Computed values

[HSE06 on r2SCAN geometries] amorphous InGaZnO4 of low density (5.53 g/cm³), O atom (bonded to 1 In, 1 Ga and 1 Zn; 2.82 Å from the defect) at an O vacancy holding two H (charge 0; as two H on metals; the missing O was bonded to 1 In and 2 Ga; nearest metals Ga at 1.6 Å, In at 2.2 Å, Ga at 2.5 Å, Zn at 2.9 Å and Ga at 3.6 Å) (remark: such values missed their lab check; a learned potential made the glass): C_Q (e²qQ/h) of ¹⁷O = -4.59 MHz